DFT results

In3SbSeS (Cmcm) | HSE06 (remark: doubtful: the cell and its end members may not have kept one structure) | mixing energy relative to In3SbSe2 and In3SbS2 in the I4/mmm structure: 0.486 meV atom⁻¹
In6Sb2Se3S (Amm2) | PBEsol (remark: doubtful: the cell and its end members may not have kept one structure) | mixing energy relative to In3SbSe2 and In3SbS2 in the I4/mmm structure: 1.389 meV atom⁻¹